DFT results

| Formula | Symmetry | System | Functional | Remark | Result |
|---|---|---|---|---|---|
| HfZrTaS6 | Cm | sheet, 2 layers | optB88-vdW | - | density of states within about 0.2 eV of the Fermi energy 0.317 states/eV per atom |
| In2GaTe3 | Immm, No. 71 | (1 0 0) face, 8.7 Å thin film | DFT (PBE) | - | density of states within about 0.2 eV of the Fermi energy 0.462 states/eV per atom |
| alpha-Sr2VO4 | I4/mmm | (001) surface, 19.2 Å film | revPBE | - | density of states within about 0.2 eV of the Fermi energy 0.372 states/eV per atom; spin polarization around the Fermi energy 86.78 %; largest local magnetic moment (spin contribution) 0.878 Bohr magnetons |
| NbMo2 | P-3m1, No. 164 | - | AM05 | - | density of states within about 0.2 eV of the Fermi energy 0.892 states/eV per atom |
| PtTe | R-3m, No. 166 | (11-20) face, 4.0 Å thin film | PW91 | - | density of states within about 0.2 eV of the Fermi energy 0.655 states/eV per atom |
| δ′-NbN | P63/mmc, No. 194 | (10-10) face, 5.1 Å thin film | DFT (PBE) | - | density of states within about 0.2 eV of the Fermi energy 0.766 states/eV per atom |
| TaSiC2 | P63mc, No. 186 | - | DFT (PBEsol) | - | density of states within about 0.2 eV of the Fermi energy 0.357 states/eV per atom |
| PtSeTe | P-3m1, No. 164 | - | DFT (PBEsol) | - | density of states within about 0.2 eV of the Fermi energy 0.395 states/eV per atom |
| FeCo2Pt | Pmmm, No. 47 | (1 1 0) face, 4.2 Å thin film | DFT (PBE) | - | density of states within about 0.2 eV of the Fermi energy 0.979 states/eV per atom; spin polarization around the Fermi energy -59.34 %; largest local magnetic moment (spin contribution) 2.844 Bohr magnetons |
| TaSnSe4 | C2/m, No. 12 | ultrathin sheet, 2 ML | PBE+D3(BJ) | - | density of states within about 0.2 eV of the Fermi energy 0.285 states/eV per atom |
| Ru3Co | C2/m, No. 12 | (0 0 1) face, 9.1 Å thin film | DFT (PBEsol) | doubtful | density of states within about 0.2 eV of the Fermi energy 1.429 states/eV per atom; largest local magnetic moment (spin contribution) 0.913 Bohr magnetons |
| B2 RuTi | Pm-3m | (110) surface, 8.7 Å film | PBE+SOC | - | density of states within about 0.2 eV of the Fermi energy 0.736 states/eV per atom |
| IrPtSi2 | P21/m, No. 11 | (0 1 0) face, 3.6 Å thin film | r2SCAN meta-GGA | - | density of states within about 0.2 eV of the Fermi energy 0.469 states/eV per atom |
| ordered PtGe0.5Si0.5 | Pmc21, No. 26 | (0 1 0) face, 18.0 Å thin film | DFT (PBE) | doubtful | density of states within about 0.2 eV of the Fermi energy 0.366 states/eV per atom |
| TaCo3 | R-3m, No. 166 | (0001) face, 10.3 Å thin film | r2SCAN meta-GGA | - | density of states within about 0.2 eV of the Fermi energy 0.469 states/eV per atom; spin polarization around the Fermi energy -78.73 %; largest local magnetic moment (spin contribution) 1.331 Bohr magnetons |
| Fe | Fm-3m, No. 225 | (0 0 1) face, 5.5 Å thin film | DFT (PBEsol) | - | density of states within about 0.2 eV of the Fermi energy 0.804 states/eV per atom; spin polarization around the Fermi energy -26.73 %; largest local magnetic moment (spin contribution) 2.562 Bohr magnetons |
| CuSn4 | Ccce, No. 68 | (1 1 0) face, 8.3 Å thin film | DFT (PBE) | doubtful | density of states within about 0.2 eV of the Fermi energy 0.389 states/eV per atom |
| LuSc2N3 | P-3m1, No. 164 | - | DFT (PBEsol) | - | density of states within about 0.2 eV of the Fermi energy 0.026 states/eV per atom |
| ordered Ta0.5Nb0.5 | Cmme, No. 67 | (0 1 0) face, 9.4 Å thin film | AM05 | - | density of states within about 0.2 eV of the Fermi energy 1.380 states/eV per atom |
| PdAs2 | I4/mmm, No. 139 | - | rev-vdW-DF2 | - | density of states within about 0.2 eV of the Fermi energy 0.411 states/eV per atom; mean Fermi velocity ⟨v_F⟩ 7.905 10⁵ m/s |
| TlBi2 | P6/mmm, No. 191 | (11-20) face, 5.8 Å thin film | DFT (PBE) | doubtful | density of states within about 0.2 eV of the Fermi energy 0.398 states/eV per atom |
| ordered Mg0.5Zn0.5 | - | (100) surface slab, approximately 8 Å in thickness, {11-20}-oriented with respect to the parent hexagonal axes | AM05 | - | density of states within about 0.2 eV of the Fermi energy 0.368 states/eV per atom |
| NbS2 | P63/mmc, No. 194 | ultrathin sheet, 4 ML | WC | - | density of states within about 0.2 eV of the Fermi energy 0.839 states/eV per atom |
| ordered Hf0.5Zr0.5Si | - | (100) surface slab, ~11 Å thick, indexed on the ordered crystal's axes | DFT (PBEsol) | - | density of states within about 0.2 eV of the Fermi energy 0.503 states/eV per atom |
| WP | - | (100) surface slab, ca. 9 Å thick, outermost phosphorus exchanged for carbon | DFT (PBE) | - | density of states within about 0.2 eV of the Fermi energy 0.612 states/eV per atom |
| LaSbTe | P4/nmm, No. 129 | - | DFT (PBE) | doubtful | density of states within about 0.2 eV of the Fermi energy 0.211 states/eV per atom |
| orthorhombic WTe2 | - | ultrathin sheet, 1 ML | r2SCAN+rVV10 | - | density of states within about 0.2 eV of the Fermi energy 0.132 states/eV per atom |
| LiMg2Ag | Fm-3m, No. 225 | - | r2SCAN+rVV10 | - | density of states within about 0.2 eV of the Fermi energy 0.323 states/eV per atom; mean Fermi velocity ⟨v_F⟩ 11.02 10⁵ m/s |
| full-Heusler LiPd2Ge | - | (1 1 0) face, 6.4 Å thin film | DFT (PBE) | - | density of states within about 0.2 eV of the Fermi energy 0.442 states/eV per atom |
| WMoC | P21212, No. 18 | (0 0 1) face, 12.0 Å thin film | r2SCAN meta-GGA | - | density of states within about 0.2 eV of the Fermi energy 0.538 states/eV per atom |
| AgCuAl2 | P-6m2, No. 187 | (11-20) face, 8.5 Å thin film | DFT (PBEsol) | - | density of states within about 0.2 eV of the Fermi energy 0.359 states/eV per atom |
| TaSSe | P63mc, No. 186 | ultrathin sheet, 2 ML | vdW-DF-C09 | - | density of states within about 0.2 eV of the Fermi energy 0.810 states/eV per atom |